HfZrS4 [C2/m] by r2SCAN+D3(BJ) => a-axis lattice constant 13.29 angstrom, unit-cell edge length b 3.645 angstrom, lattice constant c 6.313 angstrom, D_calc 4.908 g/cm3, average nearest-neighbor distance 2.539 angstrom, β angle of the conventional unit cell 118.3 deg
Al4 Cu1 Rh1 [#97] by GGA-PBE => ΔEf -0.42 eV per atom
C2 N3 Nb2 W3 [#187], B_C defect, 1 in 8 by GGA-PBE => a-axis lattice constant 2.943 angstrom, lattice constant c 14.36 angstrom, average distance from the impurity site to the 6 nearest atoms 2.241 angstrom, relative change in mean atomic volume 0.381 %
VMoW2O10 [Cm] by MACE-MPA-0 (machine-learned potential) => Voigt–Reuss–Hill shear modulus 61.42 GPa, E_Hill 162.6 GPa, largest normal-mode wavenumber at the simulation cell's Brillouin-zone center 894.4 cm^-1, excess enthalpy over a mechanical mixture of Amm2 MoWO5 and Amm2 VWO5 -19.75 meV/atom
Pb1 Se1 Sn1 Te1 [#160] by GGA-PBEsol => a-axis lattice constant 4.374 angstrom, lattice constant c 21.42 angstrom
Pd1 S4 Se2 Ta2, As_Se defect (10-fold site) in a sheet, 16.7% As by GGA-PBE (remark: doubtful) => work function φ 5.14 eV
dhcp copper, Zn_Cu defect (site 1 of 2), 6.25% Zn by GGA-PBE => a-axis lattice constant 2.577 angstrom, lattice constant c 8.427 angstrom, average distance from the impurity site to the 12 nearest atoms 2.586 angstrom, relative change in mean atomic volume 0.995 %
MgZnO2 [R-3m], under -1.6% of biaxial strain in the (0001) plane ({111} on the underlying cubic axes) by GGA-PBE => a-axis lattice constant 2.993 angstrom, lattice constant c 14.95 angstrom
Al8 As2 P3 Sb3 [#156] by LDA => theoretical ε(lowest unoccupied) − ε(highest occupied) 0.177 eV
15R-zinc monosulfide [#160], (11-20) surface, 3.8 Å film by GGA-PBEsol => theoretical lowest direct bandgap 2.978 eV [lab value: bulk ZnS (zincblende, F-43m): band gap 3.8 eV (direct)]
Al2 As1 Ga1 Sb2 [#156] by GGA-PBE => bulk modulus B 52 GPa
CdZnTe2 [P3m1, #156], zinc-site boron, doped at 1 in 9, biaxially strained by +1.5% in the (0001) plane by HSE => total spin moment ms of the cell 1 Bohr magnetons, largest local spin magnetic moment μ_spin 0.118 Bohr magnetons
Mg2HfZrTi2O10 [Cm] by r²SCAN => hole effective mass (harmonic mean over directions) 3.067 mₑ, excess enthalpy over a mechanical mixture of Amm2 MgZrTiO5 and Amm2 MgHfTiO5 0.059 meV/atom
WC-type NbN [P-6m2], (11-20) surface, 8.9 Å film by RPBE (remark: doubtful: it includes the strain energy of another functional's geometry) => γ_surf 2.64 J m⁻²
Pt1 Se4 Sn1 [#10], atomically thin sheet, 1 layer by rVV10 => average nearest-neighbor distance 2.601 angstrom, geometric thickness (center to center of the outermost atoms) 3.071 angstrom, a-axis lattice constant 3.834 angstrom, unit-cell edge length b 6.634 angstrom
ZnGeN2 [R3m], (11-20) surface, 9.5 Å film by LDA (remark: doubtful: it includes the strain energy of another functional's geometry) => γ_surf 1.45 J m⁻²
Mg1 S1 Sn1 Te1 [#160], S_Te[0] defect, 28-atom cell, from the pure elements by rev-vdW-DF2 => defect formation enthalpy ΔHf -0.72 eV
lithium bisulfide [#54] by r²SCAN => theoretical max. energy gap near EF 3.922 eV, theoretical ε(lowest unoccupied) − ε(highest occupied) 3.922 eV
hcp osmium, O_i[0] defect, 36-atom cell, from the pure elements by MACE-MPA-0 (machine-learned potential) => defect formation enthalpy ΔHf 3.24 eV
ordered NiGe0.5Si0.5 [#4], (100) surface, 4.6 Å film by r²SCAN (remark: doubtful: it includes the strain energy of another functional's geometry) => γ_surf 0.72 J m⁻²
AgCuNiSn, (110) film, about 9 Å thick, with In for the outermost Sn by r2SCAN+SOC (remark: doubtful) => near-Fermi-level density of states (DOS, window half-width ≈ 0.2 eV) 0.493 states/eV per atom
ordered GeTe0.75Se0.25, atomically thin sheet by GGA-PBE => alloy formation energy referenced to the corresponding GeSe and GeTe sheets 5.923 meV/atom
ZrO2, (100) film, about 8 Å thick, with Se for the outermost O by PBE0@PBE => EA 3.54 eV
NbWS3Se [C2/m], sheet, 2 layers by PBE+D3(BJ) => work function φ 5.88 eV